{"formula": "PrZnSbO", "sg": "P4/nmm", "xc": "r²SCAN", "remark": "doubtful: the cell isn't fully relaxed", "cell volume per atom [Å3/atom]": 21.1}
{"formula": "BrPoSc", "sg": "Pmmn", "xc": "r²SCAN+D3(BJ)", "cell volume per atom [Å3/atom]": 31.7}
{"formula": "Fe₂Ru₄Si₃Ti₃", "sg": "Imm2", "xc": "SevenNet-l3i5 (machine-learned potential)", "cell volume per atom [Å3/atom]": 13.0}
{"formula": "BiS₃Y₄", "sg": "Cmmm", "xc": "r²SCAN", "cell volume per atom [Å3/atom]": 23.7}
{"formula": "Al4AsPSb2", "sg": "C2", "xc": "GGA-PBEsol", "cell volume per atom [Å3/atom]": 25.2}
{"formula": "CoRhRu", "sg": "I4mm", "xc": "GGA-PBEsol", "cell volume per atom [Å3/atom]": 12.4}
{"formula": "CMgNb₂", "sg": "Cm", "xc": "r²SCAN", "cell volume per atom [Å3/atom]": 16.0}
{"formula": "NiTl₆", "sg": "P4/mmm", "xc": "HSE", "cell volume per atom [Å3/atom]": 26.7}